{"compound": "gallium(III) nitride", "system": "Mn_Ga-In_Ga associate, charge +2, spin 1, about C1 symmetry, nucleus: Ga with 4 N at 1.92 to 2.03 Å, 3.19 Å from the atom with the most spin", "method": "HSE06 hybrid DFT", "remark": "the isotropic part lacks core polarization", "principal ⁶⁹Ga hyperfine value (smallest in size) [MHz]": 23.3, "principal ⁶⁹Ga hyperfine value (middle in size) [MHz]": 23.6, "principal ⁶⁹Ga hyperfine value (largest in size) [MHz]": 28.7}